compound  space group  case  theory  remark  result
CuBe  Pm-3m  -  r2SCAN  -  electron phonon coupling lambda 0.32; three lowest branches share of lambda 57 %; superconducting temperature 0.00 K; superconducting temperature anisotropic 0.00 K; Sommerfeld coefficient with phonon enhancement 1.5 mJ/(K² mol of formula units); states of both spins at Fermi level 0.23 per eV per atom
PtSnS4  C2/m  -  r2SCAN+rVV10  -  rms displacement at 298 K (S, a) 0.093 Å; rms displacement at 298 K (S, b) 0.081 Å; rms displacement at 298 K (S, c) 0.082 Å
ZrSe3  P21/m  p-type transport  r2SCAN+SOC  The undoped crystal's own electrons and holes change the coefficient by 10 μV/K or more up to 10¹⁸ per cm³ at 600 K and up to 10¹⁹ at 900 K, and the second set's often at heavier doping and lower temperature too. Those values, of which some even have their sign reversed, hang on the gap, and on giving electrons and holes the same relaxation time. r2SCAN usually makes a gap too narrow. HSE06 gives these bands a gap of 0.93 eV  highest power factor over relaxation time (300 K) 8.5 ×10¹⁰ W/(m K² s); highest power factor over relaxation time (600 K) 18 ×10¹⁰ W/(m K² s); highest power factor over relaxation time (900 K) 29 ×10¹⁰ W/(m K² s)
Co3(AsO4)2  P21/c  -  r2SCAN+U and HSE06  -  static permittivity 9.4
Y6In3O2  I4/mmm  -  r2SCAN  -  plasma energy (a) 2.3 eV; plasma energy (c) 0.70 eV
CsCl-type ScIr  -  -  r2SCAN  -  phonon energy below which half of the resistivity at 77 K lies 12 meV
CsAl(NH2)4  P4/n  p-type transport  HSE06+SOC  The holes are so heavy that they may hop rather than move in bands, which the calculation assumes  highest power factor over relaxation time (300 K) 14 ×10¹⁰ W/(m K² s); highest power factor over relaxation time (600 K) 15 ×10¹⁰ W/(m K² s); highest power factor over relaxation time (900 K) 14 ×10¹⁰ W/(m K² s)
CuAlP2S6  R3  -  r2SCAN+rVV10 and r2SCAN  -  strongest Raman line 365 cm-1; strongest Raman line percent of area 34; strongest Raman line efficiency 2600 ×10⁻⁹ per cm per sr; total Raman efficiency 7700 ×10⁻⁹ per cm per sr; mean electronic permittivity 6.26
ordered In0.875Ga0.125P  F-43m  conduction electrons  HSE06+SOC  -  highest power factor over relaxation time (with a coefficient of at least 100 microvolt per K, 900 K) 6.0 ×10¹⁰ W/(m K² s)
Rb2PtTe2  Immm  electrons  r2SCAN+SOC  The undoped crystal's own electrons and holes change the coefficient by 10 μV/K or more up to 10¹⁸ per cm³ at 900 K, and the second set's often at heavier doping and lower temperature too. Those values hang on the gap, and on giving electrons and holes the same relaxation time. r2SCAN usually makes a gap too narrow. HSE06 gives these bands a gap of 1.57 eV  Seebeck coefficient at 600 K (doping 1e+18 per cm³) -654 μV/K; Seebeck coefficient at 600 K (doping 1e+19 per cm³) -456 μV/K; Seebeck coefficient at 600 K (doping 1e+20 per cm³) -259 μV/K; Seebeck coefficient at 600 K (doping 1e+21 per cm³) -78 μV/K
CuScHfS4  Imma  conduction electrons  HSE06+SOC  -  highest power factor over relaxation time (with a coefficient of at least 100 microvolt per K, 300 K) 2.1 ×10¹⁰ W/(m K² s); highest power factor over relaxation time (with a coefficient of at least 100 microvolt per K, 600 K) 5.9 ×10¹⁰ W/(m K² s); highest power factor over relaxation time (with a coefficient of at least 100 microvolt per K, 900 K) 26 ×10¹⁰ W/(m K² s)
YAg3S3  R-3  -  r2SCAN  -  vibrational free energy (50 K) 24 meV/atom; vibrational free energy (100 K) 17 meV/atom; vibrational free energy (200 K) -11 meV/atom; vibrational free energy (298 K) -50 meV/atom; vibrational free energy (600 K) -212 meV/atom; vibrational free energy (1000 K) -486 meV/atom
YZrF7  P21  conduction electrons  HSE06+SOC  -  Seebeck coefficient at 600 K (doping 1e+18 per cm³) -752 μV/K; Seebeck coefficient at 600 K (doping 1e+19 per cm³) -554 μV/K; Seebeck coefficient at 600 K (doping 1e+20 per cm³) -356 μV/K; Seebeck coefficient at 600 K (doping 1e+21 per cm³) -162 μV/K
Ca2Mg(CO3)3  P31c  -  r2SCAN  -  rms displacement at 298 K (Ca, c) 0.095 Å; rms displacement at 298 K (Ca, perpendicular to c) 0.094 Å; rms displacement at 298 K (Mg, c) 0.096 Å; rms displacement at 298 K (Mg, perpendicular to c) 0.083 Å; rms displacement at 298 K (C, c) 0.096 Å; rms displacement at 298 K (C, perpendicular to c) 0.086 Å
Ca2SiB2O7  P-421m  p-type transport  r2SCAN+SOC  The holes are so heavy that they may hop rather than move in bands, which the calculation assumes  highest power factor over relaxation time (300 K) 17 ×10¹⁰ W/(m K² s); highest power factor over relaxation time (600 K) 17 ×10¹⁰ W/(m K² s); highest power factor over relaxation time (900 K) 17 ×10¹⁰ W/(m K² s)
EuCrTeO6  P-31c  -  r2SCAN  -  rms displacement at 298 K (O, c) 0.085 Å; rms displacement at 298 K (O, perpendicular to c) 0.080 Å